First-principles data

Cs2SnSe3 in C2/m by r2SCAN+rVV10 -> phonon free energy at 50 K 16 meV atom⁻¹, phonon free energy at 100 K 6 meV atom⁻¹, phonon free energy at 200 K -29 meV atom⁻¹, phonon free energy at 298 K -76 meV atom⁻¹, phonon free energy at 600 K -263 meV atom⁻¹, phonon free energy at 1000 K -571 meV atom⁻¹
BaZnF4 in Cmc21 by r2SCAN -> phonon free energy at 50 K 40 meV atom⁻¹, phonon free energy at 100 K 36 meV atom⁻¹, phonon free energy at 200 K 20 meV atom⁻¹, phonon free energy at 298 K -6 meV atom⁻¹, phonon free energy at 600 K -127 meV atom⁻¹, phonon free energy at 1000 K -346 meV atom⁻¹
Mn2Ta Laves phase by r2SCAN -> phonon free energy at 50 K 35 meV atom⁻¹, phonon free energy at 100 K 32 meV atom⁻¹, phonon free energy at 200 K 17 meV atom⁻¹, phonon free energy at 298 K -10 meV atom⁻¹, phonon free energy at 600 K -132 meV atom⁻¹, phonon free energy at 1000 K -354 meV atom⁻¹
Al2MnAsO8 in Cmmm, #65 by r2SCAN+U -> phonon free energy at 50 K 84 meV atom⁻¹, phonon free energy at 100 K 84 meV atom⁻¹, phonon free energy at 200 K 80 meV atom⁻¹, phonon free energy at 298 K 70 meV atom⁻¹, phonon free energy at 600 K 8 meV atom⁻¹, phonon free energy at 1000 K -128 meV atom⁻¹
Ba2ScGaO5 in Imma by r2SCAN -> phonon free energy at 50 K 53 meV atom⁻¹, phonon free energy at 100 K 51 meV atom⁻¹, phonon free energy at 200 K 38 meV atom⁻¹, phonon free energy at 298 K 17 meV atom⁻¹, phonon free energy at 600 K -86 meV atom⁻¹, phonon free energy at 1000 K -280 meV atom⁻¹
Mg2GeO4 in Pnma by r2SCAN -> phonon free energy at 50 K 76 meV atom⁻¹, phonon free energy at 100 K 75 meV atom⁻¹, phonon free energy at 200 K 69 meV atom⁻¹, phonon free energy at 298 K 56 meV atom⁻¹, phonon free energy at 600 K -17 meV atom⁻¹, phonon free energy at 1000 K -168 meV atom⁻¹
CdDy2S4 in Fd-3m, #227 by r2SCAN+rVV10 -> phonon free energy at 50 K 33 meV atom⁻¹, phonon free energy at 100 K 28 meV atom⁻¹, phonon free energy at 200 K 9 meV atom⁻¹, phonon free energy at 298 K -21 meV atom⁻¹, phonon free energy at 600 K -155 meV atom⁻¹, phonon free energy at 1000 K -392 meV atom⁻¹
NbSbF10 in P-1, #2 by r2SCAN+rVV10 -> phonon free energy at 50 K 57 meV atom⁻¹, phonon free energy at 100 K 54 meV atom⁻¹, phonon free energy at 200 K 40 meV atom⁻¹, phonon free energy at 298 K 17 meV atom⁻¹, phonon free energy at 600 K -90 meV atom⁻¹, phonon free energy at 1000 K -289 meV atom⁻¹
K3PdH5 in P4/mbm by r2SCAN -> phonon free energy at 50 K 102 meV atom⁻¹, phonon free energy at 100 K 98 meV atom⁻¹, phonon free energy at 200 K 84 meV atom⁻¹, phonon free energy at 298 K 63 meV atom⁻¹, phonon free energy at 600 K -32 meV atom⁻¹, phonon free energy at 1000 K -207 meV atom⁻¹
PtCuBa3O6 in C2/c, #15 by r2SCAN -> phonon free energy at 50 K 51 meV atom⁻¹, phonon free energy at 100 K 48 meV atom⁻¹, phonon free energy at 200 K 35 meV atom⁻¹, phonon free energy at 298 K 13 meV atom⁻¹, phonon free energy at 600 K -94 meV atom⁻¹, phonon free energy at 1000 K -294 meV atom⁻¹
CuGa5O8 in F-43m by r2SCAN -> phonon free energy at 50 K 67 meV atom⁻¹, phonon free energy at 100 K 65 meV atom⁻¹, phonon free energy at 200 K 57 meV atom⁻¹, phonon free energy at 298 K 41 meV atom⁻¹, phonon free energy at 600 K -42 meV atom⁻¹, phonon free energy at 1000 K -209 meV atom⁻¹
CuAu-ordered Ga0.5Al0.5As in P-4m2, #115 by r2SCAN -> phonon free energy at 50 K 39 meV atom⁻¹, phonon free energy at 100 K 36 meV atom⁻¹, phonon free energy at 200 K 20 meV atom⁻¹, phonon free energy at 298 K -6 meV atom⁻¹, phonon free energy at 600 K -126 meV atom⁻¹, phonon free energy at 1000 K -345 meV atom⁻¹